Formula, Space group, Case, Method, Remark, Surface energy per unit area [J/m²]
hexagonal AuBaSi, P6̄m2, (112̄1) surface plane, GGA-PBE, -, 0.71
Rb3YAs2, Ibam, (110) surface, r²SCAN+rVV10, -, 0.37
tetragonal GaPtThGe₂, I4mm, (1 1 2) surface plane, r²SCAN+rVV10, -, 1.03
BaMg2Pb2, I4/mmm, (001) surface, r²SCAN, -, 0.56
orthorhombic Al₃Ru₂Li, Cmmm, "(1 1 0) surface plane, same orientation, cut at a different position", r²SCAN+rVV10, -, 1.84
orthorhombic AlGaTeSe, Fmmm, (1 0 0) surface plane, r²SCAN+D4, -, 0.23
orthorhombic Lu₃SbSe₆, Fdd2, (0 0 1) surface plane, r²SCAN+rVV10, -, 0.52
CuZnAs, F-43m, (211) surface, GGA-PBE, perhaps lowered by a distortion, 0.28
cubic Pd₃SrS₄, Pm3̄n, "(2 1 1) surface plane, same orientation, cut at a different position", r²SCAN+rVV10, -, 1.08
tetragonal Pt₂CsAs₂, I4/mmm, (1 0 3) surface plane, r²SCAN+rVV10, -, 0.45
hexagonal PdLi, P6̄m2, (0001) surface plane, GGA-PBE, -, 1.12
hexagonal GaNi₃Sb, P6̄m2, "(0001) surface plane, nonmagnetic calculation", r²SCAN, -, 1.57